ordered MgPbS₀.₅Se₁.₅ (P3m1) by GLLB-SC → electron effective mass m* 0.72 mₑ
Cs2SrZnI2Br4 (I4/mmm) by LDA+U → electron effective mass m* 0.28 mₑ
Au₂GeO₃ (Cc) by PBEsol → electron effective mass m* 0.71 mₑ
CdPb₃Sn₂Se₄Te₂ (C2) by r2SCAN → electron effective mass m* 0.23 mₑ